Simulation summary

DFT (PBEsol) run on TiRhCo2 in P4/mmm, Fe-for-Rh substitution (Fe_Rh), 1 in 8 finished: average DOS within approximately ±0.4 eV of the Fermi level = 1.270 states/eV per atom, DOS spin polarization near E_F = -6.24 %, total spin moment per cell = 3.365 μB, largest on-site spin moment = 1.674 μB
DFT-LDA run on Bi3InSb2Te9, sheet (remark: doubtful) finished: valence band maximum below the vacuum level = 5.18 eV